Ta$_2$MoGa$_2$ (P4/mbm); WC (remark: doubtful: it includes the strain energy of another functional's geometry); formation energy per atom: -0.20 eV/atom
Na2YAsO4 (P2/m); RPA@r2SCAN; formation energy per atom: -2.15 eV/atom
Hf$_2$Se$_3$ (C2/m); LDA; formation energy per atom: -1.34 eV/atom
HfRhIn$_5$ (P4/mmm); HSE; formation energy per atom: -0.32 eV/atom
Pt$_3$AgRh$_4$ (P2/m); WC (remark: doubtful: it includes the strain energy of another functional's geometry); formation energy per atom: 0.04 eV/atom
Ba2ZrHfO6 (P4/mmm); SCAN; formation energy per atom: -3.73 eV/atom
Ni$_5$Si (Cmmm); r²SCAN (remark: doubtful: it includes the strain energy of another functional's geometry); formation energy per atom: -0.27 eV/atom
L12 TiPt$_3$; LDA; formation energy per atom: -0.89 eV/atom
Ag$_2$ZnSiO$_4$ (C2/m); RPA@r2SCAN; formation energy per atom: -1.53 eV/atom
TaPd$_4$ (I4/m); SOGGA11; formation energy per atom: -0.43 eV/atom
Pd$_3$NiSn$_2$Sb$_6$ (R$\bar{3}$); r²SCAN; formation energy per atom: -0.26 eV/atom
RhCo$_3$Ni$_2$ (Amm2); r²SCAN; formation energy per atom: 0.00 eV/atom
CdMg$_2$ZnS$_4$ (P3m1), P3m1-ordered, unlike-pair fraction 10%; LDA (remark: doubtful: it includes the strain energy of another functional's geometry); formation energy per atom: -1.12 eV/atom
ScCu3P2 (P-3m1); rev-vdW-DF2; formation energy per atom: -0.52 eV/atom
Ta$_4$FeCu$_3$ (P4/mmm); r²SCAN; formation energy per atom: 0.16 eV/atom
MnRhBi$_3$ (Cmmm); MACE-MPA-0 (machine-learned potential); formation energy per atom: -0.12 eV/atom
Ni3Pd2Al (C2/m); GGA-PBEsol; formation energy per atom: -0.23 eV/atom
Pb2Sc2O5 (P4/mmm); GGA-PBEsol; formation energy per atom: -2.33 eV/atom
cubic copper(II) hexafluorozirconate; r2SCAN+D3(BJ); formation energy per atom: -3.13 eV/atom
Sc2N (P63mc); rSCAN (remark: doubtful: it includes the strain energy of another functional's geometry); formation energy per atom: -1.45 eV/atom
BaLa$_5$O$_8$ (I$\bar{4}$); r2SCAN+D4; formation energy per atom: -3.38 eV/atom
Sr$_2$SnAs$_2$ (Immm); GGA-PBEsol; formation energy per atom: -0.86 eV/atom
Sr$_2$Ca$_2$AsBiO (I4mm); HSE; formation energy per atom: -1.76 eV/atom
VMoPtNi (Pmmm); GGA-PBEsol; formation energy per atom: -0.30 eV/atom
HgScAu (P63/mmc); SG4; formation energy per atom: -0.61 eV/atom
V$_2$Pt$_3$S$_3$Se$_7$ (P3m1); rev-vdW-DF2; formation energy per atom: -0.52 eV/atom
Mg$_8$TiSi$_3$Se$_{16}$ (Pm); r2SCAN+rVV10 (remark: doubtful: it includes the strain energy of another functional's geometry); formation energy per atom: -1.14 eV/atom
Zr$_3$NO (R$\bar{3}$); MACE-MPA-0 (machine-learned potential); formation energy per atom: -1.79 eV/atom
Rb2Sn2AsBi (P3m1); SevenNet-l3i5 (machine-learned potential); formation energy per atom: -0.33 eV/atom
Pb2GeO4 (Pnma); SevenNet-0 (machine-learned potential); formation energy per atom: -1.42 eV/atom
TiMoReS$_6$ (Cm); optB88-vdW (remark: doubtful: it includes the strain energy of another functional's geometry); formation energy per atom: -1.14 eV/atom
HfNi$_6$Zn (P$\bar{6}$m2); r²SCAN; formation energy per atom: -0.24 eV/atom